Calculated properties

amorphous InGaZnO4 (a-InGaZnO4), O atom (bonded to 3 Ga; 3.92 Å from the defect) at an O vacancy (charge 0; the missing O was bonded to 3 In and 1 Ga; nearest metals In at 1.5 Å, In at 2.1 Å, Ga at 2.5 Å, In at 2.8 Å and Ga at 3.5 Å); LAK on r2SCAN geometries (remark: such values missed their lab check; a learned potential made the glass); C_Q(¹⁷O): 6.11 MHz
amorphous InGaZnO_x (In/Ga/Zn molar ratio 2/1/1), O atom (bonded to 2 In and 1 Ga; 3.09 Å from the defect) at an O vacancy (charge +2; the missing O was bonded to 2 In and 2 Ga; nearest metals In at 2.2 Å, In at 2.5 Å, Ga at 2.5 Å, Ga at 2.6 Å and In at 3.0 Å); r2SCAN meta-GGA (remark: such values missed their lab check; a learned potential made the glass; includes a lasting rearrangement of the glass); C_Q(¹⁷O): 5.62 MHz; EFG asymmetry parameter η: 0.09